crystal & system & theory & quadrupole coupling eQVzz/h of ⁶⁹Ga [MHz] & field-gradient asymmetry η & net spin on the atom (in its Voronoi cell) [electrons] & net p spin on the atom (in its PAW sphere) [electrons] & net d spin on the atom (in its PAW sphere) [electrons] \\
\hline
wurtzite GaN & strontium incorporated on the gallium sublattice, charge 0, spin 1/2, about Cs symmetry, nucleus: Ga with 4 N at 1.93 to 1.95 Å, 4.61 Å from the atom with the most spin, mean of 2 alike & HSE06 & -5.07 & 0.67 & 0.004 & 0.004 & 0.001 \\